Crystal, Symmetry, Case, Functional, Remark, Result
RuRh4Ni5, P3m1, -, PBEsol+DMFT, -, largest lasting magnetic moment of any d shell in the paramagnetic regime 0.386 μB; largest equal-time local magnetic moment of any d shell 1.584 μB; m*/m_band 1.881
CrRhAu, P4/nmm, -, PBEsol+DMFT, not the ground state, largest lasting magnetic moment of any d shell in the paramagnetic regime 1.903 μB; largest equal-time local magnetic moment of any d shell 2.752 μB; m*/m_band 2.857
MnPd2Au, #225, -, PBEsol+DMFT, -, largest lasting magnetic moment of any d shell in the paramagnetic regime 4.168 μB; largest equal-time local magnetic moment of any d shell 4.237 μB
CaPdCuGa2, I-4m2, -, PBEsol+DMFT, -, largest lasting magnetic moment of any d shell in the paramagnetic regime 0.013 μB; largest equal-time local magnetic moment of any d shell 0.672 μB; m*/m_band 1.004
ScNbBi, #139, -, PBEsol+DMFT, -, largest lasting magnetic moment of any d shell in the paramagnetic regime 0.120 μB; largest equal-time local magnetic moment of any d shell 1.732 μB; m*/m_band 1.065
Co2Pd3Ni, #12, -, PBEsol+DMFT, -, largest lasting magnetic moment of any d shell in the paramagnetic regime 1.818 μB; largest equal-time local magnetic moment of any d shell 1.961 μB
VNiBi, P63/mmc, -, PBEsol+DMFT, not the ground state, largest lasting magnetic moment of any d shell in the paramagnetic regime 1.836 μB; largest equal-time local magnetic moment of any d shell 2.577 μB; m*/m_band 3.219
CaCoSb2, P4/nmm, -, PBEsol+DMFT, -, largest lasting magnetic moment of any d shell in the paramagnetic regime 0.389 μB; largest equal-time local magnetic moment of any d shell 1.396 μB; m*/m_band 1.547
MgTi2O4, #63, -3% biaxial strain in the (001) plane, PBEsol+DMFT, -, largest lasting magnetic moment of any d shell in the paramagnetic regime 0.170 μB; largest equal-time local magnetic moment of any d shell 1.346 μB; m*/m_band 1.362
ZrV2WN2, #119, -, PBEsol+DMFT, -, largest lasting magnetic moment of any d shell in the paramagnetic regime 0.213 μB; largest equal-time local magnetic moment of any d shell 1.850 μB; m*/m_band 1.198
NdNb2Al4, #139, -, PBEsol+DMFT, -, largest lasting magnetic moment of any d shell in the paramagnetic regime 0.107 μB; largest equal-time local magnetic moment of any d shell 1.756 μB; m*/m_band 1.056
Cr2Ru, #227, at 4.5 GPa, PBEsol+DMFT, -, largest lasting magnetic moment of any d shell in the paramagnetic regime 0.157 μB; largest equal-time local magnetic moment of any d shell 1.914 μB; m*/m_band 1.229
CrNi2Al, #221, -, PBEsol+DMFT, not the ground state, largest lasting magnetic moment of any d shell in the paramagnetic regime 3.872 μB; largest equal-time local magnetic moment of any d shell 4.043 μB
delta2-MoN, -, +5.4% shear strain between [11-20] and [1-100], PBEsol+DMFT, -, largest lasting magnetic moment of any d shell in the paramagnetic regime 0.121 μB; largest equal-time local magnetic moment of any d shell 1.662 μB; m*/m_band 1.130
MgTiCdGa, #47, -1.5% biaxial strain in the (010) plane, PBEsol+DMFT, -, largest lasting magnetic moment of any d shell in the paramagnetic regime 0.361 μB; largest equal-time local magnetic moment of any d shell 1.768 μB; m*/m_band 1.339
MnCuNi2Al4, #123, -, PBEsol+DMFT, -, largest lasting magnetic moment of any d shell in the paramagnetic regime 2.095 μB; largest equal-time local magnetic moment of any d shell 2.614 μB
WNi7, #187, +1.5% uniaxial strain along [1-100], PBEsol+DMFT, -, largest lasting magnetic moment of any d shell in the paramagnetic regime 0.304 μB; largest equal-time local magnetic moment of any d shell 1.047 μB; m*/m_band 1.657
BaNiGe3, #107, on the lattice of BaPtGe3, PBEsol+DMFT, -, largest lasting magnetic moment of any d shell in the paramagnetic regime 0.057 μB; largest equal-time local magnetic moment of any d shell 0.989 μB; m*/m_band 1.127
ZrV2C2, Immm, -, PBEsol+DMFT, -, largest lasting magnetic moment of any d shell in the paramagnetic regime 0.093 μB; largest equal-time local magnetic moment of any d shell 1.748 μB; m*/m_band 1.158
FePt3Ni2, P-1, C2/m order, PBEsol+DMFT, -, largest lasting magnetic moment of any d shell in the paramagnetic regime 2.787 μB; largest equal-time local magnetic moment of any d shell 2.958 μB
MnTaNb, #156, -, PBEsol+DMFT, -, largest lasting magnetic moment of any d shell in the paramagnetic regime 0.224 μB; largest equal-time local magnetic moment of any d shell 2.051 μB; m*/m_band 1.214
Cu2MnSiSSe3, #8, -, PBEsol+DMFT, -, largest lasting magnetic moment of any d shell in the paramagnetic regime 4.797 μB; largest equal-time local magnetic moment of any d shell 4.819 μB
CrAs, #109, on the lattice of VAs, PBEsol+DMFT, -, largest lasting magnetic moment of any d shell in the paramagnetic regime 1.392 μB; largest equal-time local magnetic moment of any d shell 2.428 μB; m*/m_band 2.736
Cu7Fe, I4/mmm, -, PBEsol+DMFT, -, largest lasting magnetic moment of any d shell in the paramagnetic regime 2.381 μB; largest equal-time local magnetic moment of any d shell 2.580 μB